DFT results

Compound; Space group; Case; Functional; Remark; Result
scandium aluminum nitride (Sc2Al3N5); Imm2; neutral Sc vacancy, 50-atom supercell; DFT (PBEsol); -; "total magnetization of the cell 1 Bohr magnetons; largest single-site spin moment (m_max) 0.559 Bohr magnetons"
manganese cobalt oxide (MnCoO4); C2/m; Fe-for-Mn substitution, on 1 of 6 sublattice sites; r2SCAN+D3(BJ); doubtful; "total magnetization of the cell 17 Bohr magnetons; largest single-site spin moment (m_max) 2.677 Bohr magnetons"
CoLiCs2C6N6; Fm-3m; neutral C vacancy, 32-atom supercell; PBEsol+SOC; -; "total magnetization of the cell 2.001 Bohr magnetons; largest single-site spin moment (m_max) 1.148 Bohr magnetons; maximum absolute site-resolved orbital moment m_orb 0.003 Bohr magnetons"
niobium vanadium oxide (NbVO5); Pnma; C-for-O substitution (site 3 of 4), on 1 of 20 sublattice sites; DFT (PBEsol); -; "total magnetization of the cell 2 Bohr magnetons; largest single-site spin moment (m_max) 0.799 Bohr magnetons"
Sc2Se3; R-3; Hf substituting for Sc (site 3 of 3), 1 in 16; SCAN+rVV10; doubtful; total magnetization of the cell 0.958 Bohr magnetons
PbFe2P4O14; P-1; neutral Pb-on-Fe antisite (site 2 of 2), 42-atom cell; MGGAC; not the ground state; "total magnetization of the cell 16 Bohr magnetons; largest single-site spin moment (m_max) 4.304 Bohr magnetons"
monoclinic WMgO4; -; Na-for-Mg substitution, on 1 of 4 sublattice sites; DFT (PBEsol); -; "total magnetization of the cell 1 Bohr magnetons; largest single-site spin moment (m_max) 0.113 Bohr magnetons"
sodium rhodium selenide (NaRhSe2); R3m; Cl-for-Se substitution (site 1 of 2), 25% Cl doping; WC; doubtful; "total magnetization of the cell 0.225 Bohr magnetons; largest single-site spin moment (m_max) 0.138 Bohr magnetons"
Ba3CaRu2O9; P63/mmc; neutral Ca-on-Ba antisite (site 1 of 2), 30-atom cell; r2SCAN+D3(BJ)-ATM; "not the ground state; doubtful: a missing or small moment may come from starting with too little spin, or none"; "total magnetization of the cell 8 Bohr magnetons; largest single-site spin moment (m_max) 1.110 Bohr magnetons"
CaCuPtO4; Imma; F substituting for O (4-fold site), 1 in 16; LC-ωPBE; -; "total magnetization of the cell 3 Bohr magnetons; largest single-site spin moment (m_max) 0.714 Bohr magnetons"
magnesium vanadium oxide (Mg3V2O8); Cmce; As-for-O substitution (site 1 of 3), on 1 of 16 sublattice sites; DFT (PBEsol); -; "total magnetization of the cell 1 Bohr magnetons; largest single-site spin moment (m_max) 0.305 Bohr magnetons"
H4NI; P4/nmm; neutral H vacancy, 48-atom supercell; vdW-DF2; -; "total magnetization of the cell 0.999 Bohr magnetons; largest single-site spin moment (m_max) 0.307 Bohr magnetons"